Computed values

## gas-phase dissociative ionization e⁻ + AuMe(CNMe) → Au(CNMe)⁺ + CH3 + 2 e⁻, CNMe: methyl isocyanide
r2SCAN-D4//ωB97X-D3(BJ) results
remark: not checked against measurements
thermochemical threshold energy at 0 K: 9.90 eV

## the gas-phase ion-pair formation e⁻ + ClO3 → ClO2⁺ + O⁻ + e⁻
PBE0-D3(BJ)//ωB97X-D3(BJ) results
remark: not checked against measurements
thermochemical threshold energy at 0 K: 10.95 eV